Simulation summary

orthorhombic intermetallic ThAuAl2 (Cmcm, #63) by r2SCAN → ρ_calc 9.36 g/cm^3, energy above the convex hull of competing phases -27 meV atom⁻¹, cohesive energy of the solid 4.84 eV per atom, DOS at the Fermi level 0.45 per eV per atom
MgSi (P21/m) by r2SCAN → ρ_calc 2.30 g/cm^3, energy above the convex hull of competing phases 120 meV atom⁻¹, cohesive energy of the solid 3.22 eV per atom, DOS at the Fermi level 0.21 per eV per atom
triclinic La6TaO12 (lanthanum tantalum oxide) (P-1, #2) by PBE0 (remark: the magnetic order is undecided) → total magnetic moment per atom 0.05 Bohr magnetons per atom
triclinic Ca4MgFe8O17 (calcium magnesium iron oxide) (P1, #1) by r2SCAN+U+rVV10 (remark: the magnetic order is undecided) → total magnetic moment per atom 0.33 Bohr magnetons per atom